Simulation summary

Crystal & Symmetry & Method & Result \\
\hline
Sn$_{2}$SrO$_{3}$ & No. 54 & HSE & theoretical smallest valence-to-conduction band separation at the same k-point 3.00 eV \\
Nb$_{4}$O$_{7}$ & No. 2 & HSE & theoretical smallest valence-to-conduction band separation at the same k-point 0.28 eV \\
TiPb$_{2}$O$_{2}$F$_{4}$ & No. 41 & HSE & theoretical smallest valence-to-conduction band separation at the same k-point 4.23 eV; theoretical electronic band gap E$_{g}$ with SOC included 4.09 eV \\
CuRbTe & No. 194 & r²SCAN & theoretical smallest valence-to-conduction band separation at the same k-point 0.94 eV \\
Cu$_{3}$Ge$_{5}$P$_{6}$ & No. 217 & HSE & theoretical smallest valence-to-conduction band separation at the same k-point 1.13 eV \\
BeZnS$_{2}$ & No. 216 & HSE & theoretical smallest valence-to-conduction band separation at the same k-point 3.72 eV \\
BeSrF$_{4}$ & No. 14 & HSE & theoretical smallest valence-to-conduction band separation at the same k-point 10.05 eV \\
HfSrTeO$_{6}$ & No. 149 & HSE & theoretical smallest valence-to-conduction band separation at the same k-point 4.75 eV \\